- 4H-SiC, S$_{\mathrm{C}}$–Ti$_{\mathrm{Si}}$, 4H polytype, charge 0, spin 1, on the quasi-cubic site of C and the quasi-cubic site of Si, about C3v symmetry, nucleus: Ti with 4 C at 2.05 to 2.50 Å and 1 S at 2.31 Å, part of the defect and with the most spin: DFT-HSE06 Voronoi atomic spin population ρ 1.242 electrons, PAW-sphere s spin population of the atom 0.010 electrons, p-projected spin magnetization within the atom's PAW sphere 0.010 electrons, d-orbital spin population in the atom's PAW sphere 1.110 electrons
- baddeleyite-type HfO$_{2}$, Sr$_{\mathrm{Hf}}$ defect, charge -1, spin 1/2, about C1 symmetry, nucleus: Hf with 7 O at 2.04 to 2.21 Å, 3.09 Å from the atom with the most spin: DD-PBE0 on HSE06 geometries (remark: this charge is never the stable one) Voronoi atomic spin population ρ -0.004 electrons
- zinc-blende SiGe [F-43m], P on Ge's site next to P on Si's site, an ordered alloy, charge +1, spin 1/2, about C3v symmetry, nucleus: Si with 1 P at 2.30 Å and 3 Ge at 2.40 to 2.42 Å, 4.03 Å from the atom with the most spin, mean of 3 alike: DFT-HSE06 Voronoi atomic spin population ρ 0.019 electrons, PAW-sphere s spin population of the atom -0.001 electrons, p-projected spin magnetization within the atom's PAW sphere -0.001 electrons, d-orbital spin population in the atom's PAW sphere 0.003 electrons
- Si, S$_{\mathrm{Si}}$–H$_{\mathrm{i}}$, charge 0, spin 1/2, about C3v symmetry, nucleus: Si with 1 H at 1.52 Å and 3 Si at 2.33 Å, 4.53 Å from the atom with the most spin: DD-PBE0 on HSE06 geometries (remark: the cell is far too small for this state) Voronoi atomic spin population ρ 0.006 electrons
- ordered Hf$_{0.5}$Zr$_{0.5}$O$_{2}$ [Pc], Mg$_{\mathrm{Hf}}$–Sr$_{\mathrm{Hf}}$, polar orthorhombic phase, Hf and Zr in alternate (001) planes, charge -1, spin 1/2, about C1 symmetry, nucleus: Sr with 7 O at 2.32 to 2.49 Å, part of the defect, 3.2 Å from the atom with the most spin: PBEsol on HSE06 geometries (remark: this charge is never the stable one) Voronoi atomic spin population ρ 0.011 electrons